{"compound": "bare β-Si3N4(0001)", "system": "surface N atom (bonded to 2 Si, and to Hf of the adsorbate; 0.2 Å below the adsorbate-free surface's top heavy atom; one of 3 alike) beside intact adsorbed HfCp(NMe2)3, coverage 0.67 per nm²", "method": "r²SCAN on r²SCAN+rVV10 geometries", "remark": "the surface is metastable, as it has a lower form; partly dissociated, with a bond stretched by over 18%; at best metastable, as a reacted form is lower", "Bader effective charge of nitrogen in the ground state [e]": -2.16, "Q_Bader of N (final state, incl. core-hole charge) [e]": -1.64, "range of initial-state N 1s core-level shifts among like atoms (max − min) [eV]": 0.43}
{"compound": "rhombohedral LaAlO3", "space_group": "R-3c", "system": "Sc on Al's site, charge 0, atom: Al with 6 O at 1.84 to 1.92 Å, 3.8 Å from the defect", "method": "PBEsol ΔSCF on r²SCAN geometries", "remark": "such values missed their lab check, which had only other elements", "Al 2p BE shift vs. pristine crystal [eV]": -0.14}
{"compound": "bare Pd(111)", "system": "Al atom (in C2H5Al; bonded to C, and to 3 Pd of the surface) of reacted AlEt3 (split into C2H5Al (on Pd) and 2 × C2H5 (on Pd)), coverage 0.95 per nm²", "method": "RPBE ΔSCF on r²SCAN+rVV10 geometries", "remark": "not checked against measurements; other products may be lower", "core-level Al 2p3/2 binding-energy shift (relative to Al bonded to 3 C in gaseous AlEt3, after adding the adsorbate-free surface's work function) [eV]": -1.46}
{"compound": "HF adsorbed on CsCl-type RuSi(110), Ru/Si termination, F precoverage 10.3 nm⁻²", "system": "surface cell area 0.97 nm²", "method": "RPBE//rev-vdW-DF2", "remark": "the same calculation in rev-vdW-DF2 missed its lab check on clean surfaces; the surface itself rearranges; the layer rearranges into a lower form than its reference; the layer has a lower arrangement that the search missed; the search may have missed a lower arrangement of the layer; may include a further rebuilding of the surface; the layer is metastable; it binds differently on the clean surface", "ΔΔE_ads vs. clean surface (positive = weaker binding) [eV]": -0.09}
{"compound": "rearranged form of bare C54-TiSi2(001), after adsorbing 3.8 N per nm²", "system": "reaction 1/2 N2(g) → N(surface), 1.57 nm² surface cell", "method": "RPBE//r²SCAN+rVV10", "remark": "not checked against measurements; a rebuilt layer, which a real surface needn't reach", "mean energy change of the reaction on going from zero to this coverage [eV]": -1.05, "ΔEr averaged over the coverage interval starting at 0.6 nm⁻² and ending at this coverage [eV]": -1.07}
{"compound": "clean Al(111)", "system": "ordered monolayer of the phosphonic acid C6H2F5O3P (R-PO(OH)2 → RPO3H* + ½ H2, R = pentafluorophenyl)", "method": "rev-vdW-DF2", "remark": "this kind of calculation missed its lab check", "molecular areal density of lowest energy per molecule (candidates 2.9, 3.63 and 4.15) [molecules/nm²]": 3.63}
{"compound": "NbAl3", "space_group": "I4/mmm", "system": "interstitial B, under 1 bar each of B2H6 and H2, if no compound forms", "method": "PBEsol on rescaled r²SCAN geometries", "remark": "not checked against measurements", "log10 of the boron solubility (atoms per host atom) at 100 °C": -14.8, "log10 of the boron solubility (atoms per host atom) at 400 °C": -6.2, "log10 of the boron solubility (atoms per host atom) at 800 °C": -2.0}
{"compound": "alpha-quartz SiO2", "space_group": "P3221", "system": "Al on Si's site next to Zr on Si's site, charge 0, spin 1/2, about C1 symmetry, nucleus: Zr with 4 O at 1.90 to 2.03 Å, part of the defect, 2.03 Å from the atom with the most spin", "method": "DD-PBE0 on HSE06 geometries", "remark": "HSE06, which gave the structure, may spread the hole too far; the isotropic part lacks core polarization", "anisotropic component (A∥ − A_iso)/2 of the ⁹¹Zr hyperfine tensor [MHz]": -5.78}